First-principles data

Task: estimate the ωB97M-V//ωB97X-D3(BJ) result for the formation of the CClI⁺/H⁻ ion pair in electron collisions with free CHClI molecules (remark: not checked against measurements).
Answer: thermodynamic threshold (T = 0 K) 11.62 eV

Task: estimate the PBE0-D3(BJ)//ωB97X-D3(BJ) result for the gas-phase dissociative ionization e⁻ + AlCl(OH)2 → AlCl(OH)⁺ + OH + 2 e⁻ (remark: not checked against measurements).
Answer: thermodynamic threshold (T = 0 K) 12.89 eV

Task: estimate the PBE0-D3(BJ)//ωB97X-D3(BJ) result for the gas-phase dissociative ionization e⁻ + (CH2SiCl2)2 → C2H3Cl4Si2⁺ (SMILES Cl[Si]1(Cl)[CH][Si](Cl)(Cl)C1) (rearranged) + H + 2 e⁻ (parent molecule: 1,1,3,3-tetrachloro-1,3-disilacyclobutane) (remark: not checked against measurements).
Answer: thermodynamic threshold (T = 0 K) 12.55 eV

Task: estimate the ωB97M-V//ωB97X-D3(BJ) result for the gas-phase dissociative electron attachment e⁻ + Si(NMe2)(OH) → Si(NMe2)⁻ + OH (remark: not checked against measurements; a ground state's spin is unsure).
Answer: thermodynamic threshold (T = 0 K) 5.15 eV

Task: estimate the CCSD(T)//ωB97X-D3(BJ) result for the gas-phase dissociative ionization e⁻ + SnH(NMe2) → SnH⁺ + NMe2 + 2 e⁻ (remark: not checked against measurements).
Answer: thermodynamic threshold (T = 0 K) 10.09 eV

Q: What does PBE0-D3(BJ)//ωB97X-D3(BJ) give for the gas-phase electron-impact dissociative ionization e + C2F5Cl → CF2Cl⁺ + CF3 + 2e (parent molecule: chloropentafluoroethane)?
A: The thermodynamic threshold (T = 0 K) is 12.24 eV.

Task: estimate the ωB97M-V//ωB97X-D3(BJ) result for the gas-phase DEA pathway from CF3SF5 to F plus a SF5CF2⁻ ion consisting of weakly bound subunits (parent molecule: trifluoromethylsulfur pentafluoride) (remark: not checked against measurements).
Answer: thermodynamic threshold (T = 0 K) 2.11 eV

Q: What does B2GP-PLYP-D3(BJ)//ωB97X-D3(BJ) give for the gas-phase dissociative ionization e⁻ + SiHBrI2 → SiHI2⁺ + Br + 2 e⁻ (remark: not checked against measurements)?
A: The thermodynamic threshold (T = 0 K) is 11.01 eV.